First-principles data

HfTiNi₂Si₂ (R3m)
functional: HSE06
remark: doubtful: it includes the strain energy of another functional's geometry
formation energy per atom: -0.84 eV/atom

Sb₄O₇ (P1̄)
functional: GAM
me*: 0.92 m_0

Sc2TiMnSi2 (P-4m2), (001) surface, 21.1 Å film
functional: PBEsol
specific surface energy: 1.20 J m⁻²

TaNi6Cu5 (P2/m)
functional: SevenNet-l3i5 (machine-learned potential)
formation energy per atom: -0.10 eV/atom

CoB (Pnma)
functional: r2SCAN
formation energy per atom: -0.30 eV/atom

SnGe4Si (P1), As substituting for Sn (next to 2 Ge and 2 Si), 1 in 4
functional: r2SCAN
unit cell dimension a: 4.066 Å
lattice constant b: 7.102 Å
lattice constant c: 10.73 Å
mean distance between the dopant and its 4 nearest neighbours: 2.517 Å
volume change per atom: -1.126 %

Cd₆Hg₄Zn₂SbSe₁₁ (Cm)
functional: r2SCAN+D3(BJ)
remark: doubtful: the moment doesn't fit the electron count, so bands are partly filled on this k-mesh
highest spin moment of any atom: 0.208 μB

Sc₃SnO (Pm3̄m), C dopant on an O site (CO), 1 in 8
functional: HSE06
near-Fermi-level density of states (DOS, window half-width ≈ 0.4 eV): 0.731 states/eV per atom